bare amorphous InGaZnO4, F atom (bonded to 2 Zn of the surface) of reacted F2 (split into F (on Ga and Zn) and F (on Zn)), coverage 0.86 per nm² / PBEsol ΔSCF on r²SCAN+rVV10 geometries (remark: not checked against measurements; one small patch, and a learned potential made the glass; other products may be lower) / core-level F 1s binding-energy shift (relative to F bonded to F in gaseous F2) -6.72 eV
α-cristobalite SiO2(101) surface with a single-silanol density of 4.9 nm⁻², reaction Hf-O-H* + InMe3 → Hf-O-InMe2* + CH4 (next cycle's ligand exchange; following O-H* + HfCl4 → O-HfCl3* + HCl and then O-HfCl3* + H2O → O-HfCl2(OH)* + HCl and then O-HfCl2(OH)* + H2O → O-HfCl(OH)2* + HCl and then O-HfCl(OH)2* + H2O → O-Hf(OH)3* + HCl; the grafted Hf is bonded to one O and one OH of the surface), surface cell area 1.63 nm² / r²SCAN+rVV10 / H-C distance at the transition state (a bond that the reaction forms) 1.47 Å / In-O distance at the transition state (a bond that the reaction forms) 2.33 Å / O-H distance at the transition state (a bond that the reaction breaks) 1.17 Å / In-C distance at the transition state (a bond that the reaction breaks) 2.40 Å / lower bound on the transition state's imaginary frequency 1096 cm-1
gaseous RuCpEt(CO)2, name: dicarbonyl(cyclopentadienyl)(ethyl)ruthenium / r²SCAN-D4//ωB97X-D3(BJ) (remark: not checked against measurements) / vertical ionization energy 7.96 eV / adiabatic ionization energy 7.68 eV / adiabatic electron affinity 0.39 eV / anion vertical detachment energy 1.13 eV
amorphous oxide of In and Zn in the atomic ratio 1:2, O atom (neighbours Zn at 1.90 Å (which has 4 O), Zn at 1.95 Å (4 O), In at 2.08 Å (4 O); 2.97 Å from the defect) at an O vacancy (charge +1; the missing O was bonded to 1 In and 2 Zn; nearest metals Zn at 1.9 Å, In at 2.0 Å, Zn at 2.9 Å, Zn at 3.3 Å and Zn at 3.4 Å) / LAK on r²SCAN geometries (remark: a learned potential made the glass; it may ionize in a larger cell; this form is never the stable one in HSE06) / net s spin on the atom (in its PAW sphere) 0.012 electrons / net p spin on the atom (in its PAW sphere) 0.085 electrons
intact In–O bond close to the interface between amorphous SiO2 and the amorphous InGaZnO4 beneath it (model 2), 0.4 Å into the amorphous SiO2 from interface 1, total charge 0, reaction: In-O + HF → In-F + H-O / RPBE (remark: one path at one site in one model; the bonds that change differ from those named; not checked against measurements) / energy of the initial state relative to the neutral site alone and HF in the gas 0.44 eV
B4 zinc(II) oxide, pair made of Cu substituting for Zn and H at an interstitial site, q = +1, S = 1/2, approximate Cs symmetry / PBEsol on HSE06 geometries / net spin on all the Cu atoms 0.50 electrons / net spin on all the H atoms -0.01 electrons / net spin on all the O atoms 0.45 electrons / net spin on all the Zn atoms 0.06 electrons
amorphous Ga2O3, O atom (neighbours Ga at 1.84 Å (which has 4 O), Ga at 1.91 Å (5 O), Ga at 1.96 Å (3 O); 3.28 Å from the defect) at an O vacancy (charge +1; the missing O was bonded to 3 Ga; nearest metals Ga at 1.7 Å, Ga at 2.5 Å, Ga at 2.6 Å, Ga at 3.6 Å and Ga at 3.6 Å) / DFT (r2SCAN) (remark: not checked against measurements; a learned potential made the glass; this form is never the stable one in HSE06) / isotropic ¹⁷O hyperfine coupling -78.8 MHz / principal ¹⁷O hyperfine value (smallest in size) -69.2 MHz / principal ¹⁷O hyperfine value (middle in size) -69.5 MHz / principal ¹⁷O hyperfine value (largest in size) -97.8 MHz
surface decomposition of SiHCl2* to SiHCl* + Cl* on the Si termination of NiSi2(111) / rev-vdW-DF2 (remark: this method missed its lab check) / activation barrier from the adsorbed reactant 0.71 eV
amorphous Al2O3 with 7.2 OH/nm², reaction O-H* + AlMe2(OiPr) → O-AlMe2* + iPrOH (AlMe2(OiPr) = isopropoxodimethylaluminium), 1.11 nm² surface unit cell / optB88-vdW//r²SCAN+rVV10 (remark: r2SCAN+rVV10 missed its lab check on barriers; an unconfirmed saddle; includes a surface proton's move; one patch of a glass that a learned potential made; the slab has a lower form) / activation barrier (from the adsorbed state) 0.18 eV
amorphous In-Ga-Zn oxide (In:Ga:Zn = 2:3:1), 24 In atoms, defect-free, quenched sample 1 / DFT (r2SCAN) (remark: not checked against measurements; a learned potential made the glass) / mean initial-state In 1s binding-energy shift (of the 11 bonded to 5 O, relative to the mean of all) 0.13 eV / mean initial-state In 1s binding-energy shift (of the 12 bonded to 6 O, relative to the mean of all) -0.16 eV
HfN (hafnium mononitride) in Fm-3m, W randomly substituted for Hf, Hf-site fraction 6%, overall site fraction 2.9/100 / LDA on PBEsol geometries / density of states at the Fermi level 0.29 states/(eV atom)
ZrO2, tetragonal, S.G. P42/nmc, 12.5% of cation sites occupied by Ce, coherent with the (111) plane of the polar phase at -2% biaxial strain, in its own most stable orientation, one SQS supercell (Zr28Ce4O64) / DFT (r2SCAN) (remark: the same calculation in r2SCAN+rVV10 missed its lab check) / mean static permittivity (at fixed strain) 48.6 / static permittivity normal to the film (at fixed strain, with its fourfold axis at about 55° to the film's normal) 64.5 / lowest principal static permittivity (at fixed strain) 20.0 / middle principal static permittivity (at fixed strain) 42.7 / highest principal static permittivity (at fixed strain) 83.0
RbTaO3 in Amm2 / r²SCAN+rVV10 with PBEsol's Born charges and ε∞ (remark: this method missed its lab check; a very soft mode makes the permittivity uncertain along one axis; functionals disagree over twofold along one direction; functionals disagree on whether it's polar; the cell is polar, so this may be a frozen ferroelectric's response; one mode may be slightly unstable; the soft mode is very sensitive to the pseudopotentials) / static dielectric constant (at 0 K) 2040
gaseous ZnCl2(NH3)⁻, doublet, anion of: amminedichlorozinc / ωB97X-D3(BJ) / zero-point energy 1.067 eV / lowest harmonic wavenumber 87 cm-1 / highest harmonic wavenumber 3662 cm-1
H-adatom-covered C49-TiSi2(021) (Si-terminated, axes a < c < b), 1.36 nm² surface supercell / RPBE//rev-vdW-DF2 (remark: not checked against measurements; lies above a mixture of thinner and denser layers in rev-vdW-DF2) / mean formation energy per adsorbate (7.4 per nm², against H2(g)) -0.11 eV
fcc Cu symmetric tilt Σ5 (310)/[001] GB with Te solute, 0.81 nm² per solute atom / DFT (r2SCAN) (remark: not checked against measurements) / free-surface segregation energy from a substitutional site in bulk Cu (negative if bound) (solute at its most stable site on either fracture surface) -3.45 eV